0.25 ML O(hcp)/Ru(0001)-(2×2), N atom (bonded to H and 2 C, and to Ru of the surface) of intact adsorbed HNMe2, surface concentration Γ = 0.99 nm⁻² by PBEsol ΔSCF on r²SCAN+rVV10 geometries (remark: not checked against measurements) => core-level N 1s binding-energy shift (relative to N bonded to H and 2 C in gaseous HNMe2, after adding the adsorbate-free surface's work function) 0.14 eV
bare α-Al2O3(0001), N atom (in C4H12NSi; bonded to 2 C and Si, and to Al of the surface) of reacted SiH3(NEt2) (split into C4H12NSi (on Al and O) and H (on Al)), coverage 0.73 per nm² by r²SCAN ΔSCF on r²SCAN+rVV10 geometries (remark: not checked against measurements; other products may be lower) => core-level N 1s binding-energy shift (relative to N bonded to 2 C and Si in gaseous SiH3(NEt2)) 0.49 eV, initial-state part of the N 1s shift (relative to N bonded to 2 C and Si in gaseous SiH3(NEt2)) 1.57 eV, final-state (screening) part of the N 1s shift (relative to N bonded to 2 C and Si in gaseous SiH3(NEt2)) -1.08 eV
α-cristobalite SiO2(101) with 4.9 single silanols per nm², N atom (in C9H22N3, which has no bond to the surface; bonded to 3 C) of reacted N,N'-diisopropyl-N'',N''-dimethylguanidine (turned into C9H22N3 (with H from the slab, with no bond to the surface)), coverage 0.61 per nm² by r²SCAN ΔSCF on r²SCAN+rVV10 geometries (remark: not checked against measurements; other products may be lower) => core-level N 1s binding-energy shift (relative to N bonded to 3 C in gaseous Hguan) 1.35 eV, initial-state part of the N 1s shift (relative to N bonded to 3 C in gaseous Hguan) 2.07 eV, final-state (screening) part of the N 1s shift (relative to N bonded to 3 C in gaseous Hguan) -0.72 eV
SiO2 on Si3N4, N atom (bonded to 1 H at 1.01 Å and 2 Si at 1.71 to 1.75 Å; 5.1 Å from the defect's centre; 2.9 Å into the amorphous Si3N4 from the interface) at an N vacancy (charge 0; spin moment 1 μB; 5.8 Å into the amorphous Si3N4 from the interface) in a stack by HSE06 ΔSCF (remark: atoms' shifts narrowly missed their lab check; one small model of the interface; the mean of any spin-split line; atoms move off their sites) => N 1s CLS vs. the same atom with the defect absent 0.12 eV